* β-Si3N4(0001) with 6.0 NH2 and 6.0 NH per nm², etch step (*N)SiF3 + HF(g) + MeOH(g) → *NH + CH3OH(g) + SiF4(g) (HF breaking the last Si-N back bond, with MeOH as the proton's relay; once the site has reacted with 2 HF; the site also has a dative bond), 1.50 nm² cell: rev-vdW-DF2//r²SCAN+rVV10 (remark: not checked against measurements; the reference surface relaxed to a lower form) E(slab with both reactants co-adsorbed) − E(slab) − ΣE(isolated molecules) -1.24 eV, E(separated products) − E(separated reactants) -0.52 eV